Simulation summary

With r²SCAN+rVV10, we obtain for initially bare α-Al2O3(0001), after replacing 10.2 O per nm² by S (surface area of 1.37 nm² per cell) (remark: a rebuilt layer, which a real surface needn't reach) a mean Bader charge on the unmodified surface, lifted Al bonded to 3 added S of 2.58 e and a mean Bader charge of lifted surface Al bonded to 3 S from the added atoms, after modification of 2.42 e.

With r²SCAN+rVV10, we obtain for a rearranged model of free-OH-bearing amorphous SiO2 with HF adsorbed at an areal density of 1.4 nm⁻² (surface area of 1.45 nm² per cell) (remark: a rebuilt layer, which a real surface needn't reach; one patch of a glass that a learned potential made) a mean QTAIM (Bader) atomic charge in the starting surface, surface O subsequently bonded to 1 added H of -1.68 e, a ⟨q_Bader⟩ after modification, surface O coordinated by 1 added H of -1.45 e, an initial mean bond distance to back-bonded Si neighbours, intact bonds, for surface O that takes up 1 added H of 1.622 Å and a final mean length of surviving O–Si back bonds at surface O coordinated by 1 added H of 1.610 Å.